Computed values

With LDA, we obtain for tetragonal magnesium scandium selenide (I-42m, no. 121) a mean atomic volume of 27.1 Å³ per atom.